compound & space group & method & E$_{surf}$ [J m-2] \\
\hline
trigonal Ge$_3$WZr$_4$ (10-10) & No. 162 & r2SCAN & 2.04 \\